{"compound": "MoZrN", "space_group": "P4/nmm", "system": "16 GPa", "method": "PBEsol", "remark": "without LO-TO splitting", "highest Γ-point phonon frequency [cm-1]": 619}
{"compound": "MgBa₂SeO₆", "space_group": "Fm-3m", "method": "r2SCAN", "mean atomic volume [Å³ per atom]": 13}
{"compound": "Ag2ZnSiO4", "space_group": "I-42m", "method": "PBEsol", "remark": "doubtful", "orientationally averaged effective hole mass (harmonic average) [m_e]": 2.241}
{"compound": "BaAgCu", "space_group": "P-6m2", "method": "LDA", "mean atomic volume [Å³ per atom]": 25}
{"compound": "Al₂Rh₃Ba", "space_group": "P6/mmm", "system": "in the BaRh₃Sn₂ lattice", "method": "WC", "calculated bandgap energy [eV]": 0.0}
{"compound": "ZrSn2O6", "space_group": "P-31m", "method": "HSE06", "mean atomic volume [Å³ per atom]": 12}
{"compound": "Pd₃Pt₄Si", "space_group": "I4/mmm", "system": "shear strain of +3.38% between the [110] and [001] directions", "method": "r2SCAN", "average nearest-neighbor distance [Å]": 2.653, "shortest Pt nearest-neighbour distance [Å]": 2.619, "d_max from Pt to its first coordination shell [Å]": 2.858}
{"compound": "Bi₄SnO₇", "space_group": "P-3m1", "method": "revTPSS", "density of electronic states g(E) within roughly 0.4 eV on either side of the Fermi level [states/eV per atom]": 0.126}
{"compound": "Ti₂Pr₂O₅S₂", "space_group": "I4/mmm", "method": "PBEsol+SOC", "net spin moment [Bohr magnetons per atom]": 0.3}
{"compound": "Pt₃Hf₃Ge₂C", "space_group": "I-4m2", "method": "r2SCAN", "crystal density [g/cm^3]": 12.86, "average nearest-neighbor distance [Å]": 2.585, "a-axis lattice constant [Å]": 4.342, "c-axis length [Å]": 17.50, "mean distance between the Hf site and its first-shell neighbors [Å]": 2.818}
{"compound": "NiAs-type BaO", "space_group": "P63/mmc", "system": "-3% biaxial strain in the (11-20) plane", "method": "MACE-MPA-0 (machine-learned potential)", "strain energy per atom [meV atom⁻¹]": 14.63, "avg. in-plane stress (+ = tension) [GPa]": -3.615}
{"compound": "CoFe2Cu2", "space_group": "P2/m", "method": "AM05", "density of electronic states g(E) within roughly 0.4 eV on either side of the Fermi level [states/eV per atom]": 0.898, "spin polarization around the Fermi energy [%]": -53.19, "maximum site-projected spin moment [μ_B]": 2.524}